{"compound": "AlWNi2", "space_group": "P-1, no. 2", "method": "r2SCAN", "density [g/cm^3]": 10.86, "ΔE vs. competing phases [meV atom⁻¹]": 79, "density of states at the Fermi energy [per eV per atom]": 0.46}
{"compound": "D022 titanium trialuminide", "experiment": "density 3.3 g/cm³", "method": "r2SCAN", "density [g/cm^3]": 3.42, "ΔE vs. competing phases [meV atom⁻¹]": 9, "atomisation energy per atom [eV atom⁻¹]": 4.30, "density of states at the Fermi energy [per eV per atom]": 0.39}
{"compound": "InRh4Fe3", "space_group": "I4/mmm, no. 139", "method": "r2SCAN", "density [g/cm^3]": 10.13, "ΔE vs. competing phases [meV atom⁻¹]": 25, "atomisation energy per atom [eV atom⁻¹]": 5.05, "density of states at the Fermi energy [per eV per atom]": 0.86}
{"compound": "Sc2LaN3", "space_group": "Immm, no. 71", "method": "r2SCAN", "density [g/cm^3]": 5.27, "ΔE vs. competing phases [meV atom⁻¹]": 152, "atomisation energy per atom [eV atom⁻¹]": 6.20}